We ran r2SCAN+rVV10 on NiSe$_7$Ta$_2$ in #12 and found that its resistivity times mean free path along worst axis is 287 ×10⁻¹⁶ Ω m².
When Al$_2$CaMg$_3$ in #12 is calculated with r2SCAN, the resistivity times mean free path along worst axis is 28.6 ×10⁻¹⁶ Ω m².
When BiLa$_2$MgNi in #123 is calculated with r2SCAN+rVV10, the resistivity times mean free path along worst axis is 41.2 ×10⁻¹⁶ Ω m².
We ran r2SCAN on AuPt$_3$Sn$_4$Sr$_2$ in #115 and found that its resistivity times mean free path along worst axis is 41.6 ×10⁻¹⁶ Ω m².
We ran r2SCAN on AlV$_2$W$_6$ in #12 and found that its resistivity times mean free path along worst axis is 19.8 ×10⁻¹⁶ Ω m².
When Sc4Ag3Ga in R-3m is calculated with r2SCAN, the resistivity times mean free path along worst axis is 12.6 ×10⁻¹⁶ Ω m².
We ran r2SCAN on S$_2$SnTa in #194 and found that its resistivity times mean free path along worst axis is 65.4 ×10⁻¹⁶ Ω m².
When Al$_6$NiSi$_2$ in #189 is calculated with r2SCAN, the resistivity times mean free path along worst axis is 16.5 ×10⁻¹⁶ Ω m².
When IrMg$_5$Pt$_4$ in #123 is calculated with r2SCAN, the resistivity times mean free path along worst axis is 20.3 ×10⁻¹⁶ Ω m².
We ran r2SCAN on AsLaPd$_2$Sn in #129 and found that its resistivity times mean free path along worst axis is 47.1 ×10⁻¹⁶ Ω m².
When InIr$_5$Ta$_4$ in #47 is calculated with r2SCAN, the resistivity times mean free path along worst axis is 35.6 ×10⁻¹⁶ Ω m².
When Ge$_2$NiPd in #11 is calculated with r2SCAN, the resistivity times mean free path along worst axis is 16.7 ×10⁻¹⁶ Ω m².
When Mg2Pt2Sn in Immm is calculated with r2SCAN, the resistivity times mean free path along worst axis is 19.8 ×10⁻¹⁶ Ω m².
We ran r2SCAN on Al$_9$NiSr in #194 and found that its resistivity times mean free path along worst axis is 19.0 ×10⁻¹⁶ Ω m².
We ran r2SCAN+rVV10 on BaBiIn$_3$ in #107 and found that its resistivity times mean free path along worst axis is 32.0 ×10⁻¹⁶ Ω m².
We ran r2SCAN+rVV10 on As$_3$La$_8$Se$_4$ in #12 and found that its resistivity times mean free path along worst axis is 36.8 ×10⁻¹⁶ Ω m².
We ran r2SCAN on Al$_7$Si$_5$U$_4$ in #139 and found that its resistivity times mean free path along worst axis is 27.7 ×10⁻¹⁶ Ω m².
When Hf$_5$IrZn$_4$ in #123 is calculated with r2SCAN, the resistivity times mean free path along worst axis is 55.8 ×10⁻¹⁶ Ω m².
We ran r2SCAN+rVV10 on FeNbSe$_3$ in #11 and found that its resistivity times mean free path along worst axis is 702 ×10⁻¹⁶ Ω m².
We ran r2SCAN on Fe$_4$Ga in #87 and found that its resistivity times mean free path along worst axis is 9.25 ×10⁻¹⁶ Ω m² and its spin polarisation of current is 76 %.
We ran r2SCAN on ordered SrGa$_{0.75}$Al$_{0.25}$ in #25 and found that its resistivity times mean free path along worst axis is 50.2 ×10⁻¹⁶ Ω m².
When GeRhSm in #62 is calculated with r2SCAN, the resistivity times mean free path along worst axis is 25.5 ×10⁻¹⁶ Ω m².
When Al$_2$AuLaNi in #129 is calculated with r2SCAN, the resistivity times mean free path along worst axis is 29.0 ×10⁻¹⁶ Ω m².
We ran r2SCAN on Ir4Pt in Immm and found that its resistivity times mean free path along worst axis is 5.73 ×10⁻¹⁶ Ω m².